Calculated properties

the reaction Mo(C6H6)(CO)3* → Mo(C6H6)(CO)2* + CO* on Mo(110) precovered with 1.7 C6H6 per nm², 1.75 nm² cell by optB88-vdW//rev-vdW-DF2 (remark: the same calculation in rev-vdW-DF2 missed its lab check on clean surfaces' barriers; the barrier may be too high, as the path starts above the reactants' lowest state) → activation energy from the adsorbed reactant 0.68 eV, saddle-point energy with respect to the gaseous reactant -4.50 eV
BN (space group F-43m), struck N lattice atom, PKA bonded to 4 B, 184-atom supercell, T = 0 K, recoil about 3° off [111] and 68° from the direction to a bonded neighbor, impact parameter 0.2 Å with the B atom 4.7 Å ahead by r²SCAN molecular dynamics → maximum excursion d_max of the primary knock-on atom (PKA) following a recoil of 32.6 eV 2.68 Å, maximum excursion d_max of the primary knock-on atom (PKA) following a recoil of 35.7 eV 3.21 Å
the third transition state in the aqueous oxidation of the Ge-Ge bond of Ge(OH)F2-GeH3 (a cluster model of germanium) by H2O2, 3 further explicit waters, etchant at 1 mol/L, multistep oxidation; at this point: Ge-O forms, O-O breaks and 3 H transfers by B3LYP-D4/C-PCM → Ge–Ge distance to the leaving group 4.826 Å, unsigned wavenumber of the imaginary mode 500 cm^-1, incipient Ge–O bond length 2.409 Å, angle θ between the incipient bond and the bond to the leaving group (LG) 24 deg
amorphous In-Ga-Zn oxide (In:Ga:Zn = 2:1:3), O atom (bonded to 1 In, 2 Ga and 1 Zn at 1.89 to 2.53 Å), defect-free, quenched sample 6 by HSE06 on r²SCAN geometries (remark: such values missed their lab check; a learned potential made the glass) → ¹⁷O quadrupole coupling constant (C_Q) -4.36 MHz
HBr adsorbed on bare InAs(110), coverage 0.64 per nm², reacted: split into Br (on In) and H (on As), 1 Br-H bond opened by r²SCAN+rVV10 (remark: this method missed its lab check; other products may be lower) → energy change on reactive adsorption of the gas-phase molecule (negative if exothermic) -1.27 eV
A-La2O3, point defect Sc_La, charge -1, spin 1/2, about Cs symmetry, nucleus: La with 7 O at 2.36 to 2.84 Å, 5.34 Å from the atom with the most spin by r²SCAN on HSE06 geometries (remark: hardly checked against measurements for such a metal; the cell is far too small for this state; the orbital term is left out, and may be large; the isotropic part lacks core polarization) → ¹³⁹La isotropic hyperfine coupling constant -8.34 MHz, lanthanum-139 axial hyperfine parameter b (with A∥ = a + 2b) 3.59 MHz
0.25 ML O(fcc)/Ir(111)-(2×2), Cl atom (bonded to Si) of intact adsorbed SiMe2Cl2, surface concentration Γ = 0.98 nm⁻² by r²SCAN+rVV10 (remark: at best metastable, as a reacted form is lower) → length of the Cl–Si bond 2.06 Å, height above the topmost non-hydrogen atom of the adsorbate-free surface 4.5 Å
monoclinic HfO2 (space group P21/c), Ba_Hf-Nb_Hf complex, most stable configuration of each charge state by DD-r²SCAN (remark: the supercell may bias an open shell's anisotropy; not checked against measurements) → gradient of formation energy against tensile biaxial strain, (001) plane, charge -2, p-type limit (EF at VBM) -428 meV/%, strain derivative of the defect formation energy under uniaxial tension along [100], charge state -2, Fermi level at the VBM -200 meV/%
amorphous InGaO_x (In/Ga = 1/1), O atom (bonded to 1 In and 2 Ga; 2.70 Å from the defect) at interstitial H (charge -1; as H on metal; nearest metals In at 1.8 Å, Ga at 2.9 Å, Ga at 3.0 Å, Ga at 3.2 Å and Ga at 3.3 Å) by HSE06 on r²SCAN geometries (remark: such values missed their lab check; a learned potential made the glass; usually not the lowest form at this charge) → ¹⁷O quadrupole coupling constant (C_Q) 5.29 MHz
cluster of 3 Fe atoms on bare CoSi2(111) ending in Si-Co-Si, most favorable adsorption geometry found, cluster unreacted with the surface by RPBE (remark: the same calculation in r2SCAN+rVV10 missed its lab check; the flat form isn't level) → −E_form per atom of the adsorbed cluster, relative to isolated adatoms (positive = stable) -0.57 eV, detachment energy of one atom to an isolated adatom -0.17 eV, energy per atom relative to the bulk metal 0.01 eV, E_bind per atom, free-atom reference (positive = stable) 4.26 eV
the fifth intermediate in the aqueous cleavage of the Si-N bond of Si(NH2)2(OH)-N(SiH3)2 (a cluster model of silicon nitride) by H2F3⁻, 3 further explicit waters, etchant at 1 mol/L, associative path; at this point: adduct by ωB97M-V/SMD//B3LYP-D4 → WBI(Si–N_leaving) 0.37, IAO net charge q(Si) of the central atom 1.83 e, q_IAO(leaving N) -1.10 e
a-SnO2, reaction Sn-O + H2O → Sn-OH + H-O of one molecule with one Sn-O bond, attack on Sn bonded to 7 O, cleaving one typical 2.04 Å bond to O that links 3 Sn, at 109° and 133° to that bond by transition-state theory on r²SCAN+rVV10 (remark: not checked against measurements; a learned potential made the glass; other bonds change too; the search is unsure in glasses with a metal; rough, as the saddle's unstable mode wasn't resolved; no tunnelling or back reaction) → log10 of the number of reactions per bond per second at 400 °C when equilibrated with the gas at 1 bar -13.4, log10 of the number of reactions per bond per second at 900 °C when equilibrated with the gas at 1 bar -6.0
amorphous InGaO_x (In/Ga = 1/5), O atom (bonded to 1 In and 2 Ga; 3.00 Å from the defect) at an O vacancy (charge 0; the missing O was bonded to 1 In and 2 Ga; nearest metals Ga at 1.3 Å, Ga at 1.8 Å, In at 2.4 Å, Ga at 3.3 Å and Ga at 3.6 Å) by r2SCAN meta-GGA (remark: such values missed their lab check; a learned potential made the glass) → ¹⁷O quadrupole coupling constant (C_Q) 5.21 MHz, electric-field-gradient (EFG) asymmetry η 0.39
In on Si's site with added H near the interface of pseudomorphic Si0.75Ge0.25 on Si(001), 3.4 Å into the Si from interface 1 by HSE06 hybrid DFT (remark: one site in one model; not checked against measurements) → binding energy (positive if bound) relative to interstitial H 6.8 Å into the Si (Fermi level at the VBM of Si0.75Ge0.25) 0.99 eV, binding energy (positive if bound) relative to interstitial H 6.8 Å into the Si (Fermi level at mid-gap of Si0.75Ge0.25) 0.99 eV, binding energy (positive if bound) relative to interstitial H 6.8 Å into the Si (Fermi level at the CBM of Si0.75Ge0.25) 0.20 eV
gaseous YH(NEtMe)2, name: bis(ethylmethylamido)hydridoyttrium by G0W0@ωB97X-D3(BJ)//ωB97X-D3(BJ) (remark: not checked against measurements) → ionization energy of occupied level 19, counted from the highest, degenerate levels grouped 23.8 eV, ionization energy of occupied level 20, counted from the highest, degenerate levels grouped 26.7 eV, ionization energy of occupied level 21, counted from the highest, degenerate levels grouped 31.6 eV
second transition state in the aqueous cleavage of the Si-N bond of Si(OPO(OH)2)(OH)2-NHSiH3 (a cluster model of nitride in phosphoric acid) by HO2⁻ (keeping its O-O bond), 3 further explicit waters, etchant at 1 mol/L, associative path; at this point: Si-N breaks by B3LYP-D4/C-PCM → d(Si–N) for the bond to the leaving group 2.576 Å, unsigned wavenumber of the imaginary mode 120 cm^-1
MoP (space group P-6m2), F diffusing interstitially, at the top of the highest barrier on the 3D diffusion pathway, 1 P and 1 Mo neighboring F by r2SCAN meta-GGA (remark: rough, from a coarse k-mesh) → relaxation volume 12.5 Å3
zinc cluster (n = 4) on a bare TaC(100) substrate, energetically preferred 3D or upright adsorption geometry by r²SCAN+rVV10 → shortest Zn-Zn distance in the cluster 2.44 Å, closest contact with a surface C atom 2.08 Å, sum of the Bader charges of the cluster atoms 0.01 e, net Hirshfeld spin moment of the cluster 0.0 Bohr magnetons, adhesion energy relative to the free cluster frozen in its supported geometry (positive = bound) 2.93 eV
reaction Ru(C2H5)Cp(CO)* → Ru(C2H5)(Cp)* + CO* on Ru(10-15) by harmonic transition-state theory on optB88-vdW//rev-vdW-DF2 (remark: the same calculation in rev-vdW-DF2 missed its lab check on barriers; an adsorbate's ring lies on the surface, and has nearly left its metal) → 200 °C forward rate constant, log10(k/s⁻¹) 12.0, 300 °C forward rate constant, log10(k/s⁻¹) 12.2, 400 °C forward rate constant, log10(k/s⁻¹) 12.3, log10 of the reverse rate constant in s⁻¹ at 300 °C, per site at unit coverages 11.7
an extra La atom in amorphous Ga2O3, charge +3, mean over cells by r2SCAN meta-GGA (remark: not checked against measurements; a learned potential made the glass) → migration energy barrier to a distance of 10 Å, referenced to the lowest site 3.70 eV
clean wurtzite ZnO(10-10), Zn atom (in C2H5Zn; bonded to C, and to O of the surface) of the adsorbed product of the step ZnEt2 → ZnEt* + Et*, surface concentration Γ = 0.75 nm⁻² by r²SCAN ΔSCF on r²SCAN+rVV10 geometries (remark: its lab check passed, but had no case like this; the product may have lower forms) → Zn 2p3/2 relative binding energy (substrate line set to zero) 1.51 eV, Zn 2p3/2 BE shift from the substrate line (initial-state part only) 1.78 eV, ΔBE_final(Zn 2p3/2) vs. substrate peak -0.27 eV
I41/amd TiO2 (anatase) as a freestanding (101) slab 6 cation layers thick, 2×1 cell with bare faces: 1 Ca substituted for Ti, 1 V_O, 39 Å² cell, dopant layer = 2nd cation layer from the surface by r²SCAN+rVV10 (remark: not checked against measurements) → solution energy (taking up rock-salt CaO and giving off rutile TiO2) 1.493 eV per Ca, dopant-induced shift in the vacuum-level step ΔE_vac (dopant side minus far side) -0.04 eV
added oxygen atom in amorphous Ti38B25N37, mean across supercells by r2SCAN meta-GGA (remark: not checked against measurements; a cell of the glass isn't fully settled; a most stable site has a host atom moved to another place, and a lower one may have been missed; a site's energy may be too low, if the glass itself settled; a learned potential made the glass) → zero-point correction to the solution energy at the most stable site (from triplet O2 gas) 0.03 eV
4H-SiC (space group P63mc), Ge on Si's site next to Si on C's site, on the hexagonal site of Si and the quasi-cubic site of C, net spin 1 μB at charge +1 and 0 μB at charge 0 by DD-r²SCAN (remark: the same atoms are lower as another defect) → (+1/0) thermodynamic transition level above the valence band edge 0.42 eV, (+1/0) thermodynamic transition level below the conduction band edge 3.08 eV